DFT results

Calculations on platinum diffusion along the (101̄1)[12̄10] symmetric tilt grain boundary in hexagonal close-packed ruthenium with DFT-PBEsol (remark: the same calculation in r2SCAN missed its lab check) yield a migration barrier of the pair of substitutional Pt and a vacancy on Ru sites (along [1-210]) of 2.13 eV and a migration barrier of the pair of substitutional Pt and a vacancy on Ru sites (along [10-1-2]) of 2.75 eV.